Compound; System; Method; Remark; ¹⁷O quadrupolar coupling constant C_Q [MHz]; η (EFG)
amorphous InGaZnO4 (cooled at 270 K/ps); "O atom (bonded to 2 Ga and 1 Zn; 3.60 Å from the defect) at interstitial H (charge +1; as a hydroxyl; nearest metals In at 2.5 Å, Zn at 2.5 Å, Zn at 2.7 Å, Zn at 2.7 Å and In at 2.7 Å)"; r²SCAN; "such values missed their lab check; a learned potential made the glass; the sign means little, as η is near 1"; 4.16; 0.92